DFT results

[HSE12s] TaRu, (010)-oriented slab, thickness of about 10 Å, with substitution of the outermost Ru by Co: magnetization M = 0.39 μB per atom
[r2SCAN+rVV10] HfMoSn₂Se₈ [#12], isolated sheet, 1 monolayer (remark: not the ground state): magnetization M = 0.17 μB per atom
[DFT-r2SCAN] PuPt₂Si₂ [#129] (remark: not the ground state): magnetization M = 1.04 μB per atom
[GAM] Mn₂Fe₅ [#2]: magnetization M = 2.99 μB per atom
[DFT-HSE06] MnCo₃Ga₂(010) surface [#65], 17.8 Å slab (remark: doubtful: the cells may be in different spin or electronic states, so their differences needn't come from the stated change): magnetization M = 1.19 μB per atom
[MS-PBEl] Mn₂Au₃Al [#99]: magnetization M = 1.44 μB per atom
[DFT-HSE06] RhMnSe₄ [#10], isolated sheet, 1 monolayer: magnetization M = 0.38 μB per atom
[HSEsol] Fe₂Mo(101̄0) surface [#194], 4.0 Å slab: magnetization M = 2.00 μB per atom
[DFT-PBEsol] RbVBr₃, (101̄0)-oriented slab, thickness of about 13 Å, with substitution of the outermost Rb by Na: magnetization M = 0.60 μB per atom
[DFT-PBEsol] Mn3BeSe4 [P-43m] (remark: not the ground state): magnetization M = 1.87 μB per atom
[DFT-r2SCAN] V₄GaGe(101) surface [#123], 11.7 Å slab (remark: doubtful): magnetization M = 0.31 μB per atom
[DFT-r2SCAN] trirutile-type nickel tantalate(001) surface, 4.5 Å slab: magnetization M = 0.22 μB per atom